Simulation summary

| compound | space group | system | method | result |
|---|---|---|---|---|
| Sr3HfFe2O9 | P-3m1 | - | r2SCAN+rVV10 | calculated gap between filled and empty levels 0.000 eV |
| barium strontium chloride (Ba2SrCl6) | P-62m | sulfur incorporated on the chlorine sublattice (12-fold site), x_S = 5.56% | DD-r2SCANH | calculated gap between filled and empty levels 3.789 eV; net spin moment of the cell 1 μB; largest spin moment on one atom 0.518 μB |